DFT results

InGaZnO4 in a low-density amorphous state at 4.75 g/cm³, O atom (bonded to 1 In, 1 Ga and 2 Zn; 3.04 Å from the defect) at an O vacancy holding two H (charge +2; as one H on metal and a hydroxyl; the missing O was bonded to 2 In and 1 Ga; nearest metals Ga at 1.7 Å, In at 2.0 Å, In at 2.3 Å, In at 3.6 Å and Zn at 4.6 Å)
functional: LAK on r²SCAN geometries
remark: such values missed their lab check; a learned potential made the glass
quadrupole coupling C_Q of ¹⁷O: -2.80 MHz